Computed values

Crystal, Symmetry, System, Functional, Result, measured
hexagonal niobium diboride, -, -, SCAN, density of states within about 0.2 eV of the Fermi level 0.333 states/eV per atom; mean Fermi velocity 8.427 10⁵ m/s, -
Ta2VMn, "P2/m, monoclinic", "(001) biaxial strain, ε = +1%", DFT (PBE), "density of states within about 0.2 eV of the Fermi level 0.998 states/eV per atom; mean Fermi velocity 3.694 10⁵ m/s; energy relative to the unstrained cell 2.435 meV/atom; mean in-plane stress, positive in tension 2.797 GPa", -
Pb3Ge5, Pm, -, DFT (PBEsol), density of states within about 0.2 eV of the Fermi level 0.303 states/eV per atom, -
α-SnO, P4/nmm, -2.4% biaxial strain in the (001) plane, PBE+D3(BJ), "density of states within about 0.2 eV of the Fermi level 0.068 states/eV per atom; mean in-plane stress, positive in tension -4.352 GPa", -
RhAl3, "P4/mmm, tetragonal", -, RPBE+SOC, density of states within about 0.2 eV of the Fermi level 0.418 states/eV per atom; mean Fermi velocity 7.123 10⁵ m/s, -
SrPbRu2O6, "I-42m, tetragonal", -, DFT (LDA), density of states within about 0.2 eV of the Fermi level 0.744 states/eV per atom; spin polarisation near the Fermi level -18.69 %; largest spin moment on one atom 0.657 μB, -
YHfRu2, "P4/mmm, tetragonal", -, DFT (PBE), density of states within about 0.2 eV of the Fermi level 0.421 states/eV per atom; mean Fermi velocity 6.703 10⁵ m/s, -
discandium carbide (Sc2C), "P-3m1, trigonal", -, DFT (PBE), "density of states within about 0.2 eV of the Fermi level 0.899 states/eV per atom; mean Fermi velocity 2.088 10⁵ m/s; resistivity times mean free path, ρλ (mean over directions) 16.23 10⁻¹⁶ Ω m²; resistivity times mean free path, ρλ (in the basal plane) 12.69 10⁻¹⁶ Ω m²", -
TiMo3Ru4, "Cmmm, orthorhombic", using the TiNb3Ru4 cell parameters, DFT (PBEsol), density of states within about 0.2 eV of the Fermi level 0.721 states/eV per atom, -
TiNiSi2, "P4/mmm, tetragonal", -, DFT (PBE), density of states within about 0.2 eV of the Fermi level 0.479 states/eV per atom; mean Fermi velocity 4.087 10⁵ m/s, -
Co2PtIrSi4, "Pm, monoclinic", -, SCAN, density of states within about 0.2 eV of the Fermi level 0.219 states/eV per atom, -
HfTi4N5, R-3m, "+2% biaxial strain in the (0001) plane, other dimensions held", DFT (PBE), density of states within about 0.2 eV of the Fermi level 0.429 states/eV per atom, -
titanium nitride (TiN), -, -, DFT (LDA), density of states within about 0.2 eV of the Fermi level 0.389 states/eV per atom; mean Fermi velocity 7.542 10⁵ m/s, -
BaCaVO4, "I4mm, tetragonal", -, revTPSS, density of states within about 0.2 eV of the Fermi level 0.357 states/eV per atom; spin polarisation near the Fermi level 85.57 %; largest spin moment on one atom 0.784 μB, -
TiCoCuAl, "P4mm, tetragonal", uniaxial [100] strain of +1%, DFT (PBEsol), "density of states within about 0.2 eV of the Fermi level 0.712 states/eV per atom; mean Fermi velocity 3.004 10⁵ m/s; energy relative to the unstrained cell 0.672 meV/atom; uniaxial stress, positive in tension 1.507 GPa", -
CoNi, Pm-3m, -, DFT (LDA), density of states within about 0.2 eV of the Fermi level 1.842 states/eV per atom; mean Fermi velocity 1.966 10⁵ m/s; spin polarisation near the Fermi level -81.82 %; largest spin moment on one atom 1.596 μB, "CoNi (Fm-3m): ordered moment 1.8 μB (for Co, neutron diffraction)"